Relaxed structures from a DFT study of interstitial H in amorphous In-Al-Zn oxide (In:Al:Zn = 3:1:2)

They can include metastable forms and reference structures, such as a clean host or a free molecule. Learned potentials proposed many of the starting structures, and made any amorphous part.

A periodic cell (Al11HIn33O88Zn22, charge +1), relaxed in r2SCAN:
155
Lattice="12.4592 0 0 0 12.4592 0 0 0 12.4592" pbc="T T T"
In 5.868 10.605 0.022
Zn 8.864 10.486 0.139
O 7.597 12.099 0.071
Zn 12.137 9.994 0.191
O 1.592 10.626 0.187
O 4.782 12.426 0.303
O 11.229 5.424 0.38
In 4.556 3.69 0.489
Zn 11.785 0.059 0.561
Al 0.425 4.88 0.791
Zn 8.703 0.979 0.964
O 5.898 2.085 1.008
O 0.319 3.119 1.108
O 11.51 8.508 1.31
O 8.487 3.888 1.38
O 8.627 6.893 1.528
O 2.89 9.044 1.695
O 1.939 0.494 1.837
O 10.446 0.856 1.759
Zn 2.106 2.438 1.787
Al 5.68 0.514 1.91
O 5.374 5.673 1.859
O 1.193 5.95 1.894
In 4.044 7.36 1.877
O 12.075 11.148 1.994
O 3.32 3.848 2.07
O 8.994 10.213 2.11
O 5.894 11.135 2.206
Zn 7.137 2.935 2.316
In 9.894 5.135 2.282
Zn 0.283 7.487 2.45
In 1.524 10.468 2.508
O 7.502 0.983 2.714
In 9.861 8.365 2.689
In 11.833 2.029 2.901
O 5.796 8.279 2.909
In 7.047 6.556 2.967
O 4.518 0.776 3.237
H 1.347 5.355 3.191
In 10.409 11.483 3.244
O 10.976 6.672 3.331
In 7.211 9.956 3.357
O 10.933 3.725 3.648
In 4.434 4.871 3.619
O 0.946 8.761 3.697
Zn 4.564 11.238 3.706
Zn 2.553 0.692 3.784
O 1.298 2.239 3.806
O 6.117 3.344 3.838
O 3.492 6.875 3.875
O 8.488 5.302 3.986
O 2.656 11.178 4.14
O 1.259 5.078 4.201
O 8.236 8.159 4.246
O 11.452 0.498 4.364
Al 7.859 0.706 4.444
O 10.547 9.681 4.433
O 8.493 11.494 4.509
Zn 11.945 5.653 4.675
Al 1.848 3.551 4.825
O 5.858 5.924 4.846
Zn 1.982 7.507 4.923
O 5.658 10.131 4.932
O 3.574 3.612 4.981
In 4.982 8.034 5.01
In 4.924 2.002 5.064
Zn 12.14 8.935 5.181
O 6.343 0.507 5.273
In 7.485 3.943 5.314
O 8.689 2.079 5.359
Zn 10.527 3.24 5.521
In 9.079 6.664 5.622
O 3.3 0.832 5.789
O 0.274 7.188 5.911
O 10.668 5.202 6.09
O 3.094 8.771 6.052
In 9.217 10.064 6.115
In 11.916 0.033 6.322
O 0.375 10.43 6.251
In 2.528 10.899 6.267
O 1.403 3.408 6.502
In 6.007 11.46 6.625
O 5.942 3.247 6.671
O 7.829 5.432 6.792
O 9.834 8.176 6.934
O 10.056 11.806 6.946
In 5.396 5.336 7.024
O 5.46 7.483 7.003
O 11.107 2.099 7.051
O 3.271 5.839 7.183
In 2.424 1.749 7.424
O 7.41 10.059 7.426
O 1.263 0.017 7.458
In 9.147 1.227 7.487
O 4.181 11.183 7.55
In 11.836 6.287 7.598
Al 2.182 4.558 7.709
O 7.197 0.428 7.906
In 3.461 7.842 7.945
Zn 0.202 9.825 8.043
Zn 6.644 8.332 8.287
Zn 6.496 2.437 8.399
O 3.314 3.36 8.396
Zn 12.048 3.169 8.47
O 0.621 4.887 8.462
O 8.491 2.945 8.685
In 8.293 5.179 8.853
O 12.118 8.08 8.867
O 2.06 9.399 8.886
O 6.136 4.972 9.023
O 10.333 5.86 9.027
In 9.862 8.078 9.173
In 7.75 11.325 9.212
O 1.07 2.077 9.271
O 7.905 7.34 9.322
O 4.9 8.735 9.252
O 12.018 11.049 9.409
O 9.567 0.31 9.648
O 9.355 10.09 9.609
In 4.091 10.685 9.604
In 0.971 0.02 9.659
O 2.338 6.867 9.715
Al 1.16 8.171 9.842
O 5.453 2.006 9.935
Zn 3.722 2.803 10.179
Al 10.474 11.321 10.153
Zn 9.586 2.181 10.263
O 2.903 12.226 10.278
O 11.247 3.237 10.397
O 6.027 11.414 10.36
Al 5.678 5.212 10.683
Zn 10.626 5.062 10.866
O 3.966 4.831 11.026
O 8.654 5.065 11.117
Zn 4.843 8.04 11.067
Al 2.603 5.948 11.201
O 10.029 7.741 11.241
In 0.752 2.775 11.309
O 6.088 6.724 11.449
In 6.322 1.02 11.465
O 0.87 8.381 11.568
O 0.481 0.697 11.665
O 1.251 4.91 11.68
O 4.026 9.722 11.656
O 8.334 2.134 11.762
O 6.292 4.054 11.835
In 8.075 7.274 11.798
O 2.904 2.348 11.932
O 10.632 11.11 11.919
Al 7.981 3.821 12.161
O 7.407 9.242 12.237
O 3.24 7.255 12.27
Zn 11.542 7.331 12.26
In 2.664 0.093 12.366
Al 2.483 9.049 12.419

A periodic cell (Al11HIn33O88Zn22, charge +1), relaxed in HSE06:
155
Lattice="12.4592 0 0 0 12.4592 0 0 0 12.4592" pbc="T T T"
In 5.882 10.602 0.019
O 7.604 12.101 0.082
Zn 12.165 9.972 0.182
Zn 8.873 10.488 0.162
O 1.622 10.626 0.231
O 4.795 12.411 0.294
In 4.518 3.598 0.423
O 11.214 5.413 0.365
Zn 11.811 0.041 0.566
Al 0.405 4.873 0.773
Zn 8.711 0.989 0.977
O 5.905 2.062 0.993
O 0.305 3.116 1.092
O 11.496 8.509 1.317
O 8.482 3.889 1.384
O 8.624 6.897 1.546
O 2.904 9.027 1.7
O 1.964 0.536 1.817
O 10.466 0.844 1.762
Zn 2.083 2.482 1.804
Al 5.698 0.497 1.903
O 5.407 5.733 1.901
O 1.161 5.931 1.884
In 4.074 7.375 1.894
O 3.36 3.856 2.032
O 12.099 11.138 2.008
O 9.005 10.208 2.136
O 5.91 11.127 2.204
Zn 7.115 2.935 2.309
In 9.872 5.13 2.304
Zn 0.27 7.475 2.44
In 1.532 10.434 2.517
O 7.507 0.99 2.719
In 9.858 8.362 2.709
In 11.815 2.026 2.914
In 7.056 6.58 2.998
O 5.81 8.3 2.955
O 4.538 0.769 3.228
H 1.318 5.351 3.18
In 10.43 11.473 3.249
O 10.965 6.665 3.319
In 7.218 9.968 3.376
O 10.906 3.708 3.642
In 4.452 4.877 3.6
O 0.943 8.741 3.693
Zn 4.577 11.246 3.71
Zn 2.561 0.691 3.755
O 1.285 2.25 3.787
O 6.118 3.347 3.841
O 3.507 6.879 3.881
O 8.479 5.314 4.007
O 2.656 11.174 4.132
O 1.241 5.084 4.187
O 8.249 8.161 4.259
O 11.461 0.485 4.368
Al 7.851 0.712 4.45
O 10.549 9.689 4.447
O 8.493 11.502 4.514
Zn 11.943 5.69 4.689
Al 1.847 3.562 4.798
O 3.57 3.61 4.928
O 5.851 5.913 4.869
Zn 1.99 7.51 4.924
O 5.66 10.141 4.946
In 4.922 2.009 5.049
In 4.981 8.037 5.021
Zn 12.153 8.949 5.186
O 6.337 0.516 5.281
In 7.461 3.957 5.317
O 8.67 2.092 5.366
Zn 10.515 3.262 5.53
In 9.067 6.668 5.647
O 3.298 0.848 5.763
O 0.272 7.194 5.928
O 10.667 5.226 6.093
O 3.099 8.775 6.058
In 9.22 10.076 6.122
In 11.91 0.028 6.325
O 0.39 10.435 6.267
In 2.533 10.895 6.258
O 1.408 3.421 6.473
In 6.006 11.469 6.627
O 5.927 3.26 6.668
O 7.833 5.424 6.798
O 9.814 8.19 6.938
O 10.053 11.818 6.939
O 11.098 2.098 7.047
In 5.392 5.342 7.032
O 5.446 7.482 7.003
O 3.276 5.838 7.207
O 1.256 0.037 7.443
In 2.398 1.759 7.373
O 7.408 10.078 7.423
In 9.145 1.237 7.471
O 4.177 11.197 7.544
In 11.834 6.292 7.61
Al 2.178 4.554 7.696
O 7.212 0.427 7.897
In 3.449 7.843 7.947
Zn 0.212 9.823 8.065
Zn 6.634 8.341 8.276
Zn 6.506 2.44 8.395
O 3.299 3.336 8.359
O 0.615 4.88 8.433
Zn 12.044 3.159 8.482
O 8.497 2.944 8.676
In 8.283 5.189 8.856
O 12.111 8.073 8.885
O 2.054 9.373 8.877
O 6.135 4.968 9.029
O 10.322 5.862 9.024
In 9.846 8.074 9.176
O 4.881 8.742 9.241
In 7.775 11.334 9.197
O 1.075 2.078 9.276
O 7.901 7.339 9.294
O 12.024 11.085 9.397
O 9.369 10.092 9.595
In 4.118 10.692 9.602
In 0.988 0.033 9.654
O 9.556 0.297 9.657
O 2.332 6.861 9.732
Al 1.159 8.164 9.855
O 5.48 2.005 9.951
Zn 3.736 2.791 10.13
Al 10.482 11.319 10.154
Zn 9.566 2.173 10.26
O 6.056 11.406 10.349
O 2.896 12.183 10.291
O 11.245 3.217 10.399
Al 5.681 5.21 10.691
Zn 10.603 5.032 10.859
O 3.967 4.827 11.013
Zn 4.818 8.024 11.049
O 8.632 5.054 11.113
Al 2.605 5.941 11.212
O 9.988 7.737 11.238
In 0.752 2.764 11.31
O 6.095 6.731 11.428
In 6.338 1.001 11.467
O 0.88 8.411 11.575
O 0.5 0.693 11.662
O 1.255 4.892 11.676
O 4.048 9.718 11.664
O 8.327 2.139 11.771
In 8.057 7.278 11.822
O 2.922 2.334 11.888
O 6.276 4.065 11.863
O 10.652 11.093 11.916
Al 7.965 3.821 12.17
O 3.248 7.25 12.275
Zn 11.471 7.321 12.29
O 7.411 9.244 12.26
In 2.675 0.089 12.371
Al 2.503 9.049 12.425

A periodic cell (Al11HIn33O88Zn22, charge +1), relaxed in r2SCAN:
155
Lattice="12.4592 0 0 0 12.4592 0 0 0 12.4592" pbc="T T T"
In 5.877 10.605 0.023
Zn 8.875 10.475 0.139
O 7.61 12.092 0.069
Zn 12.155 9.993 0.199
O 1.612 10.619 0.209
O 4.788 12.425 0.301
O 11.236 5.44 0.375
In 4.561 3.675 0.466
Zn 11.817 0.051 0.578
Al 0.401 4.843 0.76
Zn 8.721 0.968 0.968
O 5.906 2.084 1.003
O 0.314 3.105 1.093
O 11.514 8.495 1.307
O 8.5 3.883 1.378
O 8.643 6.887 1.539
O 2.926 9.037 1.696
O 1.92 0.538 1.84
O 10.465 0.841 1.768
Zn 2.119 2.469 1.812
Al 5.684 0.515 1.907
O 5.424 5.674 1.855
O 1.161 5.912 1.912
In 4.127 7.381 1.852
O 3.313 3.905 2.027
O 12.101 11.126 2.006
O 9.007 10.21 2.113
O 5.899 11.141 2.208
Zn 7.146 2.933 2.311
In 9.898 5.128 2.294
Zn 0.232 7.491 2.483
In 1.537 10.415 2.534
O 7.512 0.983 2.709
In 9.861 8.361 2.7
In 11.856 2.018 2.91
H 1.357 5.505 2.86
O 5.838 8.289 2.905
In 7.069 6.553 2.99
O 4.512 0.787 3.222
In 10.43 11.476 3.249
O 10.987 6.661 3.344
In 7.219 9.964 3.358
O 10.946 3.717 3.644
In 4.446 4.878 3.602
O 0.985 8.704 3.716
Zn 4.566 11.26 3.711
Zn 2.538 0.709 3.793
O 1.312 2.3 3.805
O 6.128 3.344 3.832
O 3.534 6.878 3.829
O 8.506 5.296 3.997
O 2.653 11.185 4.139
O 1.31 5.189 4.265
O 8.256 8.162 4.264
O 11.486 0.486 4.367
Al 7.865 0.703 4.44
O 10.575 9.672 4.432
O 8.505 11.492 4.506
Zn 11.971 5.612 4.689
Al 1.845 3.636 4.828
O 5.871 5.922 4.846
Zn 1.975 7.318 4.922
O 5.651 10.133 4.928
O 3.583 3.625 4.966
In 4.969 8.039 5.005
In 4.925 2.009 5.053
Zn 12.171 8.919 5.188
O 6.344 0.503 5.259
In 7.492 3.938 5.316
O 8.698 2.073 5.357
Zn 10.533 3.233 5.522
In 9.099 6.658 5.635
O 3.318 0.826 5.772
O 0.261 7.2 5.96
O 3.074 8.721 6.033
O 10.674 5.187 6.097
In 9.226 10.054 6.108
In 11.929 0.023 6.331
O 0.378 10.423 6.255
In 2.529 10.849 6.26
O 1.416 3.397 6.508
In 6.008 11.461 6.619
O 5.949 3.242 6.666
O 7.837 5.427 6.793
O 9.833 8.177 6.946
O 10.062 11.8 6.941
In 5.402 5.333 7.014
O 5.461 7.48 6.996
O 11.116 2.088 7.051
O 3.274 5.828 7.182
In 2.434 1.739 7.399
O 7.413 10.059 7.419
O 1.282 0.004 7.454
In 9.157 1.22 7.486
O 4.181 11.162 7.538
In 11.845 6.273 7.615
Al 2.19 4.543 7.714
O 7.203 0.426 7.898
In 3.46 7.835 7.936
Zn 0.194 9.806 8.044
Zn 6.648 8.329 8.274
Zn 6.505 2.434 8.393
O 3.328 3.343 8.388
Zn 12.064 3.153 8.464
O 0.633 4.873 8.478
O 8.502 2.941 8.686
In 8.296 5.176 8.852
O 12.117 8.074 8.892
O 2.062 9.398 8.883
O 6.141 4.967 9.016
O 10.335 5.858 9.033
In 9.859 8.078 9.174
O 4.903 8.731 9.242
In 7.758 11.321 9.203
O 1.081 2.061 9.267
O 7.904 7.335 9.319
O 12.021 11.047 9.404
O 9.574 0.307 9.648
O 9.359 10.091 9.617
In 4.1 10.681 9.6
In 0.992 0.002 9.65
O 2.346 6.869 9.717
Al 1.168 8.172 9.847
O 5.47 1.996 9.931
Zn 3.734 2.781 10.164
Al 10.483 11.319 10.159
Zn 9.597 2.175 10.263
O 2.917 12.215 10.291
O 11.262 3.23 10.401
O 6.038 11.407 10.357
Al 5.686 5.206 10.675
Zn 10.631 5.05 10.859
O 3.975 4.825 11.013
O 8.663 5.064 11.121
Zn 4.856 8.037 11.052
Al 2.619 5.945 11.196
O 10.019 7.754 11.243
In 0.771 2.754 11.297
O 6.091 6.717 11.45
In 6.34 1.012 11.462
O 0.881 8.38 11.578
O 0.495 0.679 11.661
O 1.265 4.915 11.688
O 4.041 9.712 11.654
O 8.349 2.128 11.766
O 6.303 4.046 11.823
In 8.076 7.266 11.809
O 2.916 2.344 11.916
O 10.647 11.103 11.925
Al 7.99 3.815 12.16
Zn 11.542 7.346 12.236
O 7.41 9.234 12.25
O 3.247 7.245 12.276
In 2.666 0.095 12.382
Al 2.503 9.046 12.426

A periodic cell (Al11HIn33O88Zn22, charge +1), relaxed in HSE06:
155
Lattice="12.4592 0 0 0 12.4592 0 0 0 12.4592" pbc="T T T"
In 5.89 10.602 0.019
O 7.616 12.095 0.081
Zn 12.179 9.98 0.2
Zn 8.883 10.479 0.163
O 1.639 10.617 0.248
O 4.8 12.41 0.291
In 4.525 3.586 0.402
O 11.227 5.436 0.358
Zn 11.841 0.039 0.584
Al 0.385 4.839 0.74
Zn 8.728 0.979 0.982
O 5.912 2.062 0.988
O 0.303 3.106 1.079
O 11.5 8.498 1.313
O 8.496 3.884 1.382
O 8.639 6.892 1.558
O 2.934 9.015 1.7
O 1.95 0.577 1.82
O 10.486 0.832 1.772
Zn 2.097 2.511 1.825
Al 5.701 0.498 1.898
O 5.454 5.733 1.896
O 1.14 5.898 1.898
In 4.149 7.393 1.871
O 3.355 3.91 1.991
O 12.125 11.119 2.022
O 9.018 10.206 2.139
O 5.916 11.133 2.205
Zn 7.125 2.933 2.303
In 9.875 5.124 2.316
Zn 0.219 7.479 2.472
In 1.547 10.382 2.543
O 7.518 0.989 2.715
In 9.858 8.357 2.719
H 1.335 5.501 2.838
In 11.837 2.019 2.927
In 7.075 6.578 3.023
O 5.845 8.309 2.952
O 4.534 0.779 3.214
O 10.979 6.654 3.328
In 10.45 11.466 3.255
In 7.224 9.976 3.376
O 10.919 3.705 3.641
In 4.465 4.883 3.584
O 0.979 8.685 3.711
Zn 4.58 11.268 3.716
Zn 2.547 0.708 3.764
O 1.298 2.313 3.786
O 6.129 3.346 3.834
O 3.551 6.88 3.838
O 8.498 5.309 4.017
O 2.655 11.178 4.132
O 1.297 5.2 4.251
O 8.269 8.163 4.276
O 11.492 0.474 4.373
Al 7.857 0.71 4.446
O 10.576 9.68 4.447
O 8.503 11.499 4.511
Zn 11.968 5.647 4.701
Al 1.843 3.65 4.799
O 3.578 3.621 4.913
O 5.867 5.908 4.869
Zn 1.978 7.313 4.918
O 5.654 10.143 4.941
In 4.924 2.016 5.038
In 4.967 8.042 5.016
Zn 12.184 8.931 5.195
O 6.338 0.513 5.268
In 7.468 3.953 5.317
O 8.678 2.086 5.365
Zn 10.519 3.255 5.533
O 3.314 0.842 5.744
In 9.087 6.661 5.66
O 0.256 7.203 5.975
O 3.078 8.722 6.039
O 10.671 5.21 6.1
In 9.229 10.066 6.114
In 11.922 0.018 6.334
O 0.394 10.428 6.273
In 2.534 10.841 6.25
O 1.419 3.411 6.477
In 6.007 11.47 6.621
O 5.934 3.255 6.663
O 7.841 5.418 6.799
O 9.813 8.191 6.948
O 10.059 11.81 6.935
O 11.106 2.088 7.049
In 5.398 5.339 7.023
O 5.446 7.479 6.995
O 3.279 5.824 7.205
In 2.408 1.75 7.345
O 1.271 0.027 7.441
O 7.412 10.077 7.416
In 9.153 1.229 7.472
O 4.176 11.175 7.533
In 11.842 6.278 7.626
Al 2.185 4.539 7.7
O 7.218 0.423 7.89
In 3.448 7.834 7.937
Zn 0.206 9.806 8.068
Zn 6.638 8.337 8.262
Zn 6.515 2.439 8.389
O 3.31 3.317 8.351
O 0.626 4.867 8.449
Zn 12.058 3.145 8.477
O 8.507 2.94 8.678
In 8.287 5.187 8.855
O 12.11 8.068 8.909
O 2.056 9.37 8.877
O 6.142 4.961 9.022
O 10.325 5.859 9.029
In 9.843 8.075 9.177
O 4.884 8.736 9.232
In 7.781 11.329 9.189
O 1.084 2.064 9.275
O 7.9 7.334 9.287
O 12.027 11.082 9.394
In 1.007 0.017 9.646
O 9.373 10.093 9.605
In 4.126 10.686 9.598
O 9.565 0.294 9.657
O 2.341 6.861 9.73
O 5.496 1.995 9.948
Al 1.168 8.163 9.859
Zn 3.746 2.766 10.115
Al 10.491 11.317 10.161
Zn 9.579 2.169 10.261
O 6.065 11.399 10.347
O 2.908 12.171 10.302
O 11.259 3.214 10.406
Al 5.691 5.204 10.684
Zn 10.608 5.026 10.853
O 3.978 4.821 11.001
Zn 4.832 8.021 11.036
O 8.642 5.053 11.117
Al 2.624 5.938 11.204
O 9.98 7.743 11.239
In 0.77 2.743 11.299
O 6.101 6.724 11.427
In 6.354 0.994 11.465
O 0.892 8.401 11.583
O 0.514 0.676 11.66
O 1.272 4.899 11.683
O 4.062 9.708 11.662
O 8.342 2.133 11.775
In 8.061 7.269 11.838
O 2.93 2.329 11.872
O 6.288 4.057 11.854
O 10.665 11.09 11.924
Al 7.976 3.814 12.169
O 3.259 7.24 12.278
Zn 11.484 7.343 12.257
O 7.415 9.236 12.274
In 2.677 0.088 12.385
Al 2.521 9.044 12.429

A periodic cell (Al11HIn33O88Zn22, charge +1), relaxed in r2SCAN:
155
Lattice="12.4592 0 0 0 12.4592 0 0 0 12.4592" pbc="T T T"
In 5.857 10.629 0.012
O 7.631 12.092 0.045
Zn 12.158 9.809 0.076
Zn 8.887 10.431 0.144
Zn 10.67 7.102 0.251
O 1.654 10.712 0.325
O 4.784 12.449 0.3
In 4.552 3.672 0.449
O 11.119 5.255 0.435
Zn 11.848 12.383 0.567
Al 0.374 4.874 0.772
Zn 8.737 0.957 0.956
O 5.902 2.094 0.997
O 0.327 3.115 1.09
O 11.472 8.443 1.315
O 8.44 3.949 1.399
O 8.787 6.906 1.541
O 10.484 0.811 1.739
O 2.973 9.063 1.711
O 1.855 0.61 1.848
Zn 2.121 2.527 1.824
In 4.119 7.373 1.843
Al 5.678 0.527 1.905
O 5.46 5.698 1.853
O 1.141 5.895 1.909
O 3.359 3.915 2.046
O 12.055 11.04 2
O 9.004 10.198 2.125
O 5.896 11.155 2.198
Zn 7.134 2.933 2.307
In 9.912 5.047 2.398
Zn 0.285 7.467 2.411
In 1.518 10.429 2.524
O 7.515 0.988 2.7
In 9.899 8.393 2.822
In 11.893 1.981 2.862
In 7.125 6.566 2.942
O 5.872 8.284 2.896
O 4.501 0.791 3.215
H 1.332 5.381 3.173
In 10.421 11.493 3.24
In 7.22 9.98 3.344
O 10.99 6.652 3.396
In 4.487 4.89 3.602
O 10.953 3.646 3.657
O 0.954 8.709 3.687
Zn 4.55 11.242 3.681
Zn 2.529 0.712 3.769
O 1.314 2.302 3.824
O 6.133 3.341 3.84
O 3.546 6.885 3.839
O 8.504 5.299 4.025
O 2.645 11.195 4.127
O 1.298 5.145 4.221
O 8.258 8.168 4.304
O 11.505 0.481 4.351
Al 7.868 0.714 4.433
O 10.582 9.703 4.476
O 8.506 11.504 4.506
Zn 12.004 5.713 4.746
Al 1.87 3.608 4.838
O 5.896 5.926 4.851
Zn 2.022 7.477 4.895
O 5.662 10.145 4.91
In 4.918 2.013 5.045
O 3.599 3.653 4.976
In 5.021 8.039 4.985
O 6.343 0.519 5.245
Zn 12.183 8.932 5.193
In 7.494 3.932 5.328
O 8.701 2.076 5.362
Zn 10.582 3.235 5.528
In 9.11 6.657 5.656
O 3.297 0.848 5.762
O 0.327 7.214 5.973
O 3.121 8.78 6.004
O 10.714 5.204 6.125
In 9.221 10.069 6.128
O 0.396 10.444 6.236
In 11.931 0.031 6.319
In 2.54 10.898 6.259
O 1.416 3.437 6.511
In 6.015 11.478 6.6
O 5.945 3.246 6.666
O 7.857 5.421 6.805
O 10.062 11.822 6.938
In 5.394 5.339 7.002
O 5.465 7.486 6.987
O 9.856 8.183 6.953
O 11.128 2.096 7.056
O 3.274 5.85 7.196
In 2.432 1.757 7.402
O 7.407 10.076 7.412
O 1.275 0.029 7.454
In 9.157 1.24 7.474
O 4.191 11.223 7.531
In 11.875 6.3 7.649
Al 2.199 4.563 7.73
O 7.203 0.447 7.886
In 3.457 7.866 7.905
Zn 0.198 9.83 8.023
Zn 6.632 8.364 8.254
Zn 6.491 2.439 8.393
O 3.342 3.354 8.379
Zn 12.081 3.153 8.467
O 0.643 4.882 8.499
O 8.499 2.946 8.692
O 2.077 9.422 8.799
In 8.297 5.168 8.853
O 12.132 8.106 8.9
O 6.135 4.964 8.997
O 10.341 5.896 9.066
In 9.888 8.098 9.172
O 4.892 8.771 9.214
In 7.758 11.353 9.201
O 1.107 2.085 9.283
O 7.898 7.361 9.293
O 12.019 11.072 9.375
O 9.361 10.106 9.55
In 4.107 10.726 9.585
In 0.988 0.022 9.655
O 9.558 0.302 9.664
O 2.349 6.913 9.736
Al 1.198 8.246 9.849
O 5.463 2.018 9.943
Al 10.483 11.311 10.148
Zn 3.697 2.754 10.158
Zn 9.575 2.163 10.275
O 6.038 11.439 10.347
O 2.912 12.24 10.297
O 11.253 3.199 10.379
Al 5.619 5.185 10.638
Zn 10.634 4.989 10.835
O 3.917 4.815 11.006
Zn 4.705 8.025 10.996
O 8.654 5.102 11.107
Al 2.568 5.956 11.211
In 0.749 2.756 11.328
O 9.881 7.932 11.272
O 5.977 6.724 11.375
In 6.35 1.032 11.466
O 1.014 8.628 11.527
In 7.915 7.353 11.575
O 4.042 9.752 11.633
O 0.473 0.678 11.655
O 1.196 4.926 11.665
O 8.345 2.172 11.788
O 6.287 4.077 11.808
O 2.909 2.354 11.928
O 10.663 11.031 11.902
Al 7.975 3.866 12.171
O 3.228 7.253 12.286
O 7.363 9.25 12.265
In 2.657 0.135 12.404
Al 2.526 9.139 12.442

A periodic cell (Al11HIn33O88Zn22, charge +1), relaxed in HSE06:
155
Lattice="12.4592 0 0 0 12.4592 0 0 0 12.4592" pbc="T T T"
Zn 12.157 9.774 0.096
O 7.632 12.096 0.062
Zn 8.884 10.441 0.185
Zn 10.496 7.108 0.337
O 4.792 12.431 0.286
In 4.515 3.573 0.38
O 11.082 5.27 0.436
O 1.677 10.711 0.367
Zn 11.869 12.363 0.574
Al 0.327 4.878 0.755
Zn 8.743 0.976 0.967
O 5.91 2.069 0.977
O 0.299 3.12 1.075
O 11.43 8.433 1.327
O 8.436 3.964 1.401
O 10.501 0.799 1.744
O 8.829 6.91 1.669
O 3.02 9.067 1.718
O 1.883 0.659 1.823
Zn 2.092 2.586 1.83
Al 5.699 0.507 1.891
O 5.507 5.763 1.899
O 1.104 5.869 1.906
In 4.161 7.39 1.854
O 3.406 3.923 2.003
O 12.079 11.034 2.022
O 9.014 10.191 2.162
O 5.912 11.143 2.187
Zn 7.115 2.938 2.29
In 9.899 5.048 2.439
Zn 0.245 7.444 2.397
In 1.529 10.39 2.535
O 7.521 0.997 2.701
In 11.877 1.984 2.873
In 9.911 8.401 2.895
In 7.143 6.586 2.993
O 5.91 8.304 2.952
O 4.524 0.78 3.201
H 1.304 5.386 3.152
In 10.44 11.494 3.245
O 10.998 6.652 3.433
In 7.229 10.001 3.366
In 4.511 4.895 3.577
Zn 2.538 0.715 3.729
O 10.927 3.628 3.66
O 0.954 8.679 3.673
Zn 4.559 11.248 3.674
O 1.305 2.323 3.798
O 6.139 3.341 3.838
O 3.576 6.891 3.837
O 8.505 5.309 4.066
O 2.644 11.194 4.114
O 1.301 5.162 4.206
O 11.515 0.477 4.359
Al 7.862 0.725 4.434
O 8.286 8.207 4.389
O 10.61 9.729 4.497
O 8.509 11.518 4.507
Al 1.876 3.625 4.807
Zn 12.027 5.742 4.778
O 3.6 3.651 4.922
O 5.893 5.906 4.875
Zn 2.038 7.471 4.88
O 5.66 10.164 4.92
In 4.916 2.017 5.024
In 5.028 8.047 4.988
Zn 12.216 8.941 5.204
O 6.341 0.533 5.253
In 7.474 3.94 5.331
O 8.685 2.086 5.369
Zn 10.581 3.252 5.544
O 3.288 0.863 5.729
In 9.12 6.652 5.695
O 0.349 7.221 6.004
O 3.128 8.787 5.996
O 10.732 5.216 6.142
In 9.219 10.063 6.117
In 2.55 10.902 6.241
In 11.918 0.017 6.323
O 0.422 10.448 6.257
O 1.423 3.457 6.477
In 6.015 11.493 6.599
O 5.932 3.254 6.66
O 7.87 5.407 6.814
O 10.053 11.82 6.931
In 5.396 5.343 7.007
O 5.45 7.485 6.972
O 9.871 8.196 6.959
O 11.121 2.091 7.061
O 3.288 5.845 7.229
In 2.396 1.765 7.342
O 1.26 0.051 7.445
O 7.411 10.099 7.401
In 9.152 1.241 7.452
O 4.187 11.242 7.52
Al 2.204 4.552 7.72
In 11.893 6.298 7.667
O 7.215 0.441 7.88
In 3.448 7.871 7.888
Zn 0.222 9.83 8.05
Zn 6.615 8.395 8.209
O 3.327 3.315 8.341
Zn 6.493 2.437 8.388
Zn 12.07 3.149 8.493
O 0.653 4.873 8.484
O 8.504 2.928 8.678
In 8.3 5.144 8.848
O 2.08 9.391 8.793
O 12.145 8.092 8.925
O 6.141 4.947 8.995
O 10.334 5.893 9.049
O 7.897 7.378 9.219
In 9.905 8.091 9.155
O 4.874 8.789 9.183
In 7.788 11.358 9.185
O 1.103 2.089 9.297
O 12.022 11.096 9.372
O 9.371 10.091 9.558
In 4.13 10.739 9.577
In 0.993 0.037 9.653
O 9.55 0.281 9.684
O 2.378 6.917 9.775
Al 1.216 8.236 9.867
O 5.483 2.018 9.963
Zn 3.69 2.714 10.111
Al 10.489 11.298 10.159
Zn 9.559 2.156 10.274
O 6.067 11.432 10.331
O 2.898 12.201 10.305
O 11.239 3.203 10.389
Al 5.607 5.166 10.632
Zn 10.608 5.004 10.847
Zn 4.607 7.992 10.94
O 3.906 4.794 10.994
O 8.619 5.082 11.069
Al 2.566 5.937 11.239
O 9.831 7.847 11.241
In 0.729 2.746 11.335
O 5.94 6.734 11.305
In 7.837 7.425 11.403
In 6.368 1.013 11.467
O 1.04 8.65 11.535
O 4.054 9.742 11.626
O 0.48 0.672 11.652
O 1.184 4.915 11.668
O 8.335 2.182 11.796
O 6.266 4.096 11.839
O 2.908 2.33 11.888
O 10.673 11.007 11.909
Al 7.959 3.877 12.176
O 3.227 7.236 12.314
O 7.365 9.255 12.263
In 2.662 0.128 12.407
Al 2.547 9.148 12.457
In 5.859 10.623 12.458
